{"compound": "(110) La₄Pd₂Sn₅ surface", "space_group": "C2/m", "system": "t_film = 4.3 Å", "method": "r²SCAN", "work function [eV]": 3.58}
{"compound": "Mn2Fe3Ni2", "space_group": "C2/m", "system": "(100) surface, 4.9 Å film", "method": "HSE", "remark": "not the ground state; doubtful", "work function [eV]": 4.27}
{"compound": "(112̄0) Mn₃Fe₂Co₂ surface", "space_group": "R3m", "system": "t_film = 4.8 Å", "method": "r²SCAN", "remark": "doubtful", "work function [eV]": 4.02}
{"compound": "Zr₃NbPd₂", "system": "(110)-oriented film, approximately 10 Å thick, {110} in cubic notation, with nickel replacing the outermost palladium", "method": "HSE", "work function [eV]": 3.82}
{"compound": "(100) Sc₅GeTe₄ surface", "space_group": "I4/m", "system": "t_film = 18.2 Å", "method": "LDA", "work function [eV]": 3.55}
{"compound": "Au₂Al", "system": "(110)-oriented film, roughly 8 Å in thickness, outermost Al sites occupied by Ga", "method": "HSEsol", "work function [eV]": 4.68}
{"compound": "Pd2InAl", "space_group": "P4/mmm", "system": "(110) surface, 8.6 Å film", "method": "HISS", "work function [eV]": 4.69}
{"compound": "HfZr₂Rh₃", "system": "(001)-oriented film, approximately 15 Å thick, indexed in the unit cell of the ordered structure", "method": "HISS", "work function [eV]": 4.16}
{"compound": "(101̄0) Sr₂Au₃Ga₆ surface", "space_group": "P6̄2m", "system": "t_film = 20.3 Å", "method": "r²SCAN", "work function [eV]": 3.42}
{"compound": "(001) Y₃Cu₄Si₂ surface", "space_group": "C2/m", "system": "t_film = 23.0 Å", "method": "HSE", "remark": "doubtful: the cells may differ in a second way, such as a distortion that only some of them made, so their differences needn't come from the stated change", "work function [eV]": 3.00}
{"compound": "(112̄0) MoNiCu surface", "space_group": "P6̄m2", "system": "t_film = 10.2 Å", "method": "GGA-PBEsol", "work function [eV]": 5.07}
{"compound": "(101) Nb₄CoAs surface", "space_group": "P4/mcc", "system": "t_film = 5.9 Å", "method": "r2SCAN+rVV10", "work function [eV]": 4.03}